Calculated properties

SevenNet-0+D3(BJ) (machine-learned potential) gives orthorhombic CsAg2I3 [#71] (remark: without LO-TO splitting) a highest phonon wavenumber at q = 0 (without LO–TO splitting) of 111 1/cm.
r²SCAN gives tetragonal CaLa2Zn [#123] (+1.6% biaxial strain in the (100) plane, other dimensions held) (remark: without LO-TO splitting) a highest phonon wavenumber at q = 0 (without LO–TO splitting) of 127 1/cm.
r²SCAN gives orthorhombic InGa3NP2As [#25] (remark: without LO-TO splitting) a highest phonon wavenumber at q = 0 (without LO–TO splitting) of 556 1/cm.
r²SCAN predicts that monoclinic AuGa2AlSb4 [#12] (remark: without LO-TO splitting) has a highest phonon wavenumber at q = 0 (without LO–TO splitting) of 218 1/cm.
GGA-PBEsol gives tetragonal Li2InGaSe4 [#82] (at 3 GPa) (remark: without LO-TO splitting) a highest phonon wavenumber at q = 0 (without LO–TO splitting) of 422 1/cm.
r²SCAN gives Nb2V3Fe [R-3m] (+3% biaxial strain in the (0001) plane) (remark: without LO-TO splitting) a highest phonon wavenumber at q = 0 (without LO–TO splitting) of 391 1/cm.
GGA-PBEsol predicts that tetragonal Y4CuZn [#123] (remark: without LO-TO splitting) has a highest phonon wavenumber at q = 0 (without LO–TO splitting) of 148 1/cm.
r²SCAN gives rhombohedral In7P6Sb [#160] (remark: without LO-TO splitting) a highest phonon wavenumber at q = 0 (without LO–TO splitting) of 329 1/cm.
GGA-PBEsol gives rhombohedral Sc2YAl2N5 [#160] (remark: without LO-TO splitting) a highest phonon wavenumber at q = 0 (without LO–TO splitting) of 698 1/cm.
HSE06 predicts that tetragonal CaVPt2Sn [#119] (remark: without LO-TO splitting) has a highest phonon wavenumber at q = 0 (without LO–TO splitting) of 230 1/cm.
MACE-MPA-0 (machine-learned potential) gives A15 Ta3Au (+1% uniaxial strain along [001]) (remark: without LO-TO splitting) a highest phonon wavenumber at q = 0 (without LO–TO splitting) of 89 1/cm.
HSE06+D3 gives trigonal BiTeF [#156] (+1.6% uniaxial strain along [11-20]) (remark: without LO-TO splitting) a highest phonon wavenumber at q = 0 (without LO–TO splitting) of 173 1/cm.